Calculated properties

Calculations on Mn3Al2Ge in C2/m with r2SCAN yield a formation enthalpy of -0.2 eV atom⁻¹.